Calculated properties

Formula  Space group  System  Theory  Result
MnNiP  Pnma  -  PET-OMat-S (machine-learned potential)  volume 11.3 Å³/atom
Ni2GaAl  P4/mmm  +2% biaxial strain in the (110) plane  DFT (LDA)  density of states within about 0.2 eV of the Fermi level 0.416 states/eV per atom; mean Fermi velocity 6.865 10⁵ m/s; energy relative to the unstrained cell 4.771 meV/atom; mean in-plane stress, positive in tension 3.252 GPa
Al12As9SbP2  Pm  +1.2% biaxial strain in the (010) plane  DFT (PBE)  lattice constant a 7.098 Å; lattice constant b 8.058 Å; lattice constant c 10.04 Å; density 3.417 g/cm³; mean distance to the nearest neighbour 2.467 Å; shortest distance from P to its first shell of neighbours 2.421 Å
ordered Ba<sub>0.5</sub>Ca<sub>0.5</sub>F<sub>2</sub>  P4/mmm  (001) plane strained biaxially by +2%  HSE06@PBE  computed smallest direct gap 8.530 eV